Computed values

Formula; Space group; Method; Remark; Result; measured
CaFe₂O₄ (monocalcium ferrite); Cmcm, no. 63; r2SCAN+U+rVV10; -; "highest magnetic moment on any atom 3.88 μB; volume magnetization μ0M 0.00 T; magnetic energy difference ΔE = E_other − EFM (lowest-energy other order) -113 meV per magnetic atom"; CaFe2O4 (Pnma): ordered moment = 4 μB (for Fe, 4.2 K)
B2 ZrCo; Pm-3m; r²SCAN; -; "highest magnetic moment on any atom 1.50 μB; volume magnetization μ0M 0.35 T; abs((N_↑ − N_↓)/(N_↑ + N_↓)) at EF 56 %; magnetic energy difference ΔE = E_other − EFM (lowest-energy other order) 17.1 meV per magnetic atom"; -
Ta₄Fe₄Si₇; I4/mmm, no. 139; r2SCAN+rVV10; -; "highest magnetic moment on any atom 1.55 μB; volume magnetization μ0M 0.00 T; abs((N_↑ − N_↓)/(N_↑ + N_↓)) at EF 0.00 %; magnetic energy difference ΔE = E_other − EFM (lowest-energy other order) -23 meV per magnetic atom"; -
Li₂Mn(CO₃)₂; Fdd2, no. 43; HSE; -; "highest magnetic moment on any atom 4.24 μB; volume magnetization μ0M 0.00 T; magnetic energy difference ΔE = E_other − EFM (lowest-energy other order) -2 meV per magnetic atom"; -
Mn₃Pd₇; C2/m, no. 12; r²SCAN; -; "highest magnetic moment on any atom 4.20 μB; volume magnetization μ0M 0.00 T; abs((N_↑ − N_↓)/(N_↑ + N_↓)) at EF 0.00 %; magnetic energy difference ΔE = E_other − EFM (lowest-energy other order) -46 meV per magnetic atom"; -
Fe₇Ni₅; Cmmm, no. 65; r²SCAN; -; "highest magnetic moment on any atom 3.02 μB; volume magnetization μ0M 2.04 T; abs((N_↑ − N_↓)/(N_↑ + N_↓)) at EF 59 %; magnetic energy difference ΔE = E_other − EFM (lowest-energy other order) 45 meV per magnetic atom"; -
Cd₄MnTe₄Se; I4̄, no. 82; r2SCAN+rVV10; -; "highest magnetic moment on any atom 4.37 μB; volume magnetization μ0M 0.00 T; magnetic energy difference ΔE = E_other − EFM (lowest-energy other order) -5 meV per magnetic atom"; -
VSe₅; P1̄, no. 2; r2SCAN+rVV10; -; "highest magnetic moment on any atom 1.47 μB; volume magnetization μ0M 0.00 T; abs((N_↑ − N_↓)/(N_↑ + N_↓)) at EF 0.00 %; magnetic energy difference ΔE = E_other − EFM (lowest-energy other order) -8 meV per magnetic atom"; -
Cu₂VO₃(PO₄); Cc, no. 9; r2SCAN+U+rVV10; -; "highest magnetic moment on any atom 0.74 μB; volume magnetization μ0M 0.00 T; magnetic energy difference ΔE = E_other − EFM (lowest-energy other order) -4 meV per magnetic atom"; -
CeNiTeO₆; P4₂nm, no. 102; r2SCAN+U; -; "highest magnetic moment on any atom 1.73 μB; volume magnetization μ0M 0.00 T; magnetic energy difference ΔE = E_other − EFM (lowest-energy other order) -3 meV per magnetic atom"; -
MnFeSi₂; P2₁, no. 4; r²SCAN; -; "highest magnetic moment on any atom 1.99 μB; volume magnetization μ0M 0.81 T; abs((N_↑ − N_↓)/(N_↑ + N_↓)) at EF 67 %; magnetic energy difference ΔE = E_other − EFM (lowest-energy other order) 21 meV per magnetic atom"; -
Ba₃Nb₄O₁₂; Im3̄m, no. 229; HSE; -; "highest magnetic moment on any atom 0.08 μB; volume magnetization μ0M 0.03 T"; -
Fe₂AlSi; Pm3̄m, no. 221; r²SCAN; the magnetic order is undecided; "highest magnetic moment on any atom 0.21 μB; volume magnetization μ0M 0.10 T; abs((N_↑ − N_↓)/(N_↑ + N_↓)) at EF 59 %; magnetic energy difference ΔE = E_other − EFM (lowest-energy other order) 3 meV per magnetic atom"; -
TiMn₂ Laves phase; -; r²SCAN; -; "highest magnetic moment on any atom 2.85 μB; volume magnetization μ0M 0.00 T; abs((N_↑ − N_↓)/(N_↑ + N_↓)) at EF 0.00 %"; -
Ag₁₆Hg₈Sn₇VSe₈S₂₄; Cm, no. 8; r2SCAN+rVV10; the magnetic order is undecided; "highest magnetic moment on any atom 0.96 μB; volume magnetization μ0M 0.01 T; magnetic energy difference ΔE = E_other − EFM (lowest-energy other order) 0.0 meV per magnetic atom"; -
CaMg24Zn3Ni4O32; I4/mmm; r2SCAN+U; -; "highest magnetic moment on any atom 1.65 μB; volume magnetization μ0M 0.00 T; magnetic energy difference ΔE = E_other − EFM (lowest-energy other order) -94 meV per magnetic atom"; -
Co₇GeB₁₆O₃₂; C2, no. 5; r2SCAN+U; -; "highest magnetic moment on any atom 2.64 μB; volume magnetization μ0M 0.08 T; magnetic energy difference ΔE = E_other − EFM (lowest-energy other order) -4 meV per magnetic atom"; -
HfXe₁₅N₁₆H₁₆O₄₈F₃₂; Cm, no. 8; r2SCAN+D4; the magnetic order is undecided; "highest magnetic moment on any atom 0.36 μB; volume magnetization μ0M 0.01 T"; -
BiTiRuO₆; P312, no. 149; r²SCAN; -; "highest magnetic moment on any atom 1.54 μB; volume magnetization μ0M 0.00 T; magnetic energy difference ΔE = E_other − EFM (lowest-energy other order) -36 meV per magnetic atom"; -
Fe3Si2O8; P21/c; r2SCAN+U; -; "highest magnetic moment on any atom 3.98 μB; volume magnetization μ0M 0.00 T; magnetic energy difference ΔE = E_other − EFM (lowest-energy other order) -69 meV per magnetic atom"; -
MnFeSi; Pnma, no. 62; r²SCAN; -; "highest magnetic moment on any atom 3.14 μB; volume magnetization μ0M 1.60 T; abs((N_↑ − N_↓)/(N_↑ + N_↓)) at EF 42 %; magnetic energy difference ΔE = E_other − EFM (lowest-energy other order) 129 meV per magnetic atom"; -
In36RuTe18Se17; P3m1; r2SCAN+rVV10; the magnetic order is undecided; "highest magnetic moment on any atom 0.76 μB; volume magnetization μ0M 0.00 T; abs((N_↑ − N_↓)/(N_↑ + N_↓)) at EF 12 %; magnetic energy difference ΔE = E_other − EFM (lowest-energy other order) -1 meV per magnetic atom"; -
Pb₂MnWO₆ (lead manganese tungstate); Fm3̄m, no. 225; r2SCAN+U; -; "highest magnetic moment on any atom 4.19 μB; volume magnetization μ0M 0.00 T; magnetic energy difference ΔE = E_other − EFM (lowest-energy other order) -10 meV per magnetic atom"; -
Ta₂NbS₆; C2/m, no. 12; r²SCAN; the magnetic order is undecided; "highest magnetic moment on any atom 0.25 μB; volume magnetization μ0M 0.00 T; abs((N_↑ − N_↓)/(N_↑ + N_↓)) at EF 0.00 %; magnetic energy difference ΔE = E_other − EFM (lowest-energy other order) -2 meV per magnetic atom"; -
PrEuRuH₆; F4̄3m, no. 216; r²SCAN; "4f moments left out; the magnetic order is undecided"; "highest magnetic moment on any atom 6.73 μB; volume magnetization μ0M 0.85 T; abs((N_↑ − N_↓)/(N_↑ + N_↓)) at EF 30 %; magnetic energy difference ΔE = E_other − EFM (lowest-energy other order) 7 meV per magnetic atom"; -
Cd₂FeSbO₆; R3, no. 146; r2SCAN+U; -; "highest magnetic moment on any atom 3.99 μB; volume magnetization μ0M 0.00 T; magnetic energy difference ΔE = E_other − EFM (lowest-energy other order) -6 meV per magnetic atom"; -
Mn₂Pd₄AlSn; P4/mmm, no. 123; r²SCAN; the magnetic order is undecided; "highest magnetic moment on any atom 4.25 μB; volume magnetization μ0M 0.00 T; abs((N_↑ − N_↓)/(N_↑ + N_↓)) at EF 0.00 %; magnetic energy difference ΔE = E_other − EFM (lowest-energy other order) -4 meV per magnetic atom"; -
AlTi₂O₅; Cmcm, no. 63; r2SCAN+U; the magnetic order is undecided; "highest magnetic moment on any atom 0.34 μB; volume magnetization μ0M 0.13 T; magnetic energy difference ΔE = E_other − EFM (lowest-energy other order) 1 meV per magnetic atom"; -
TmCoSi; Pnma; r²SCAN; 4f moments left out; "highest magnetic moment on any atom 0.91 μB; volume magnetization μ0M 0.00 T; abs((N_↑ − N_↓)/(N_↑ + N_↓)) at EF 0.00 %; magnetic energy difference ΔE = E_other − EFM (lowest-energy other order) -23 meV per magnetic atom"; -
Zr₁₂CuC₈; R3̄m, no. 166; r²SCAN; the magnetic order is undecided; "highest magnetic moment on any atom 0.08 μB; volume magnetization μ0M 0.08 T; abs((N_↑ − N_↓)/(N_↑ + N_↓)) at EF 18 %"; -
Ca₇Ce₈Re₈AuH₄₈; R3m, no. 160; r²SCAN; the magnetic order is undecided; "highest magnetic moment on any atom 0.87 μB; volume magnetization μ0M 0.08 T; magnetic energy difference ΔE = E_other − EFM (lowest-energy other order) 0.0 meV per magnetic atom"; -
MnPd2; I4/mmm; r²SCAN; -; "highest magnetic moment on any atom 4.07 μB; volume magnetization μ0M 0.00 T; abs((N_↑ − N_↓)/(N_↑ + N_↓)) at EF 0.00 %; magnetic energy difference ΔE = E_other − EFM (lowest-energy other order) -148 meV per magnetic atom"; MnPd2 (orthorhombic, Pnma): ordered moment = 4 μB (powder, for Mn, sample with 32 at% Mn, neutron diffraction)